AuNaTe₂ [C2/m], (001) biaxial strain, ε∥ = +2%, ε⊥ = 0 by DFT-r2SCAN => DOS near EF (about ±0.2 eV) 0.166 states/eV per atom, average vF 8.325 10⁵ m/s, energy relative to the unstrained structure 5.688 meV/atom, average in-plane stress (tensile positive) 1.389 GPa
Si₃C₂ [I4̄m2] by LDA (VWN) => DOS near EF (about ±0.2 eV) 0.415 states/eV per atom
CuMgSb₂ [P4/nmm] by DFT-r2SCAN => DOS near EF (about ±0.2 eV) 0.408 states/eV per atom
Al₂NiNd [Cmcm], +2% uniaxial deformation along [001], cell otherwise fixed by DFT-r2SCAN (remark: doubtful: the run may have ended in a false, metastable or unconverged electronic or spin state) => DOS near EF (about ±0.2 eV) 1.371 states/eV per atom, spin polarization near EF 68.61 %, largest local spin magnetic moment μ_spin 3.131 μ_B
CuZr₄ [C2/m], fixed Zr₄Ag cell by DFT-PBEsol => DOS near EF (about ±0.2 eV) 1.151 states/eV per atom
MoMn₂N [P6̄m2] by DFT-r2SCAN => DOS near EF (about ±0.2 eV) 0.737 states/eV per atom, average vF 2.701 10⁵ m/s, spin polarization near EF -11.39 %, largest local spin magnetic moment μ_spin 2.077 μ_B
Sc2FeGa4Sn2 [I4/mmm] by r2SCAN+SOC (remark: doubtful) => DOS near EF (about ±0.2 eV) 0.247 states/eV per atom
YHfGe [I4/mmm] by DFT-r2SCAN => DOS near EF (about ±0.2 eV) 1.213 states/eV per atom
NbMo2Se4Te2 [P3m1] by DFT (LDA) => DOS near EF (about ±0.2 eV) 0.398 states/eV per atom
MgNi₅As [P4/mmm] by DFT-PBEsol => DOS near EF (about ±0.2 eV) 0.924 states/eV per atom
Au₄Ti [I4/m], under biaxial strain of -1% in the (001) plane by DFT (LDA) (remark: doubtful: the average over energy may be far from the value at the Fermi level itself, and can even change the other way) => DOS near EF (about ±0.2 eV) 0.730 states/eV per atom
RuHf₂Ge [P2₁/m] by vdW-DF3-opt1 => DOS near EF (about ±0.2 eV) 0.407 states/eV per atom
Sn₃In₂Ni₃ [R3̄m] by r2SCAN+rVV10 => DOS near EF (about ±0.2 eV) 0.481 states/eV per atom
YB₂C [Pmma] by HISS => DOS near EF (about ±0.2 eV) 0.193 states/eV per atom
VTi₂Si₂ [P4/mbm] by DFT-r2SCAN => DOS near EF (about ±0.2 eV) 0.496 states/eV per atom
Co₇Ta [Fm3̄m] by DFT-r2SCAN => DOS near EF (about ±0.2 eV) 0.723 states/eV per atom, spin polarization near EF -79.54 %, largest local spin magnetic moment μ_spin 2.064 μ_B